DFT results

Calculations on MgAlON (Pca2₁) with r2SCAN meta-GGA yield an electronic permittivity by r2SCAN of 3.49. Calculations on the Na-Mg-Al compound NaMg₉Al₃ (C2/m) with r2SCAN meta-GGA yield a volume of 22.2 Å³ per atom.